Computed values

ZrV4W (F-43m) was studied in r²SCAN, where its volume-normalised absorption cross-section of a small spherical particle in water over 400–700 nm equals 9.9 μm²/μm³ and its volume-normalised absorption cross-section of a small spherical particle in water over 700–1350 nm equals 3.1 μm²/μm³. Within r²SCAN, orthorhombic AuMg5Y6 (Cmmm, No. 65) is found to have a volume-normalised absorption cross-section of a small spherical particle in water over 400–700 nm of 22 μm²/μm³ and a volume-normalised absorption cross-section of a small spherical particle in water over 700–1350 nm of 6.9 μm²/μm³. tetragonal Al4CoY2Ge2 (I4/mmm, No. 139) was studied in r²SCAN, where its volume-normalised absorption cross-section of a small spherical particle in water over 400–700 nm equals 11 μm²/μm³ and its volume-normalised absorption cross-section of a small spherical particle in water over 700–1350 nm equals 5.3 μm²/μm³. tetragonal Bi2Ni2Nd (P4/nmm, No. 129) was studied in r²SCAN, where its volume-normalised absorption cross-section of a small spherical particle in water over 400–700 nm equals 17 μm²/μm³ and its volume-normalised absorption cross-section of a small spherical particle in water over 700–1350 nm equals 6.4 μm²/μm³. Within r²SCAN, orthorhombic Au5Cu6Ni (Cmmm, No. 65) is found to have a volume-normalised absorption cross-section of a small spherical particle in water over 400–700 nm of 24 μm²/μm³ and a volume-normalised absorption cross-section of a small spherical particle in water over 700–1350 nm of 3.1 μm²/μm³. Within r²SCAN, CaPdAu4 (F-43m) is found to have a volume-normalised absorption cross-section of a small spherical particle in water over 400–700 nm of 20 μm²/μm³ and a volume-normalised absorption cross-section of a small spherical particle in water over 700–1350 nm of 3.4 μm²/μm³. TaNi6Zn (P-6m2) was studied in r²SCAN, where its volume-normalised absorption cross-section of a small spherical particle in water over 400–700 nm equals 12 μm²/μm³ and its volume-normalised absorption cross-section of a small spherical particle in water over 700–1350 nm equals 3.4 μm²/μm³. orthorhombic La4Te2S3 (Cmce, No. 64) was studied in r2SCAN+rVV10, where its volume-normalised absorption cross-section of a small spherical particle in water over 400–700 nm equals 6.0 μm²/μm³ and its volume-normalised absorption cross-section of a small spherical particle in water over 700–1350 nm equals 12 μm²/μm³. Ba3Sr3Ag4 (Amm2) was studied in r²SCAN, where its volume-normalised absorption cross-section of a small spherical particle in water over 400–700 nm equals 40 μm²/μm³ and its volume-normalised absorption cross-section of a small spherical particle in water over 700–1350 nm equals 6.7 μm²/μm³. orthorhombic InRh5Sc6 (Immm, No. 71) was studied in r²SCAN, where its volume-normalised absorption cross-section of a small spherical particle in water over 400–700 nm equals 22 μm²/μm³ and its volume-normalised absorption cross-section of a small spherical particle in water over 700–1350 nm equals 6.5 μm²/μm³. Within r²SCAN, Rh2CuSi (P4/mmm) is found to have a volume-normalised absorption cross-section of a small spherical particle in water over 400–700 nm of 15 μm²/μm³ and a volume-normalised absorption cross-section of a small spherical particle in water over 700–1350 nm of 6.0 μm²/μm³. ScRhPd2 (P4/mmm) was studied in r²SCAN, where its volume-normalised absorption cross-section of a small spherical particle in water over 400–700 nm equals 11 μm²/μm³ and its volume-normalised absorption cross-section of a small spherical particle in water over 700–1350 nm equals 5.8 μm²/μm³.